We ran GGA-PBE on ordered Sc0.5Al0.5N (P-4m2, no. 115) and found that its theoretical bandgap is 2.16 eV. When a neutral lithium interstitial in Bi4 La1 Li6 Y1 (P2/m, no. 10) (24-site supercell, all Δμ = 0 relative to the elemental phases) is calculated with MACE-MPA-0 (machine-learned potential), the ΔEf is 0.47 eV. We ran optB86b-vdW on the (11-20) surface of L1₁-ordered PtCu (8.2 Å slab) (remark: doubtful: it includes the strain energy of another functional's geometry) and found that its surface energy γ is 2.31 J m-2. When Ge1 Ni1 Pd1 (P-62m, no. 189) is calculated with SevenNet-0 (machine-learned potential), the elastic stiffness constant C11 is 170.7 GPa, the elastic stiffness constant C12 is 171.8 GPa, the elastic stiffness constant C13 is 122.7 GPa, the elastic stiffness constant C33 is 162.8 GPa, the elastic stiffness constant C44 is 24.16 GPa and the Γ-point frequency of the computational cell's topmost phonon branch is 209.8 cm^-1. When a neutral Sc-on-Cu antisite in ScCu2InO4 (P-3m1) (under -1% of biaxial strain in the (0001) plane, 32-atom cell, from the pure elements) is calculated with vdW-DF-cx (remark: doubtful: it includes the strain energy of another functional's geometry), the ΔEf is -2.08 eV. When a (11-20) film of CaAl2Si2 (about 8 Å thick, with Mg for the outermost Ca) is calculated with GGA-PBE, the mean NN distance is 2.569 Å, the geometric thickness (center to center of the outermost atoms) is 6.600 Å and the distance from a substituted site to the nearest host atom in the film is 2.701 Å. We ran GGA-PBE on the (010) surface of M-YTaO4 (C2/c) (5.5 Å film) and found that its VBM depth below vacuum is 7.07 eV. When the (10-10) surface of In1 Mo3 Se3 (P63/m, no. 176) (15.2 Å slab) is calculated with HSE (remark: doubtful), the work function φ is 4.09 eV.